Calculated properties

Formula; System; Functional; Remark; Height above the topmost non-hydrogen atom of the adsorbate-free surface [angstrom]
clean Ru(0001); "F atom (bonded to Mo, and to Ru of the surface; F-Mo 1.98 Å, F-surface Ru 2.15 Å; one of 3 alike) of intact adsorbed MoF6, coverage 0.99 per nm²"; r²SCAN+rVV10; at best metastable, as a reacted form is lower; 2.2